First-principles data

## loss of F⁻ from TaF2 on gas-phase electron attachment to leave neutral TaF
r²SCAN-D4//ωB97X-D3(BJ) results
remark: not checked against measurements; a ground state's spin is unsure
0 K thermochemical threshold energy: 3.68 eV

## gas-phase dissociation ZrCl3(Me-amd) → ZrCl3 + Me-amd, Me-amd: N,N'-dimethylacetamidinato
ωB97M-V//ωB97X-D3(BJ) results
remark: not checked against measurements
BDE(0 K): 4.73 eV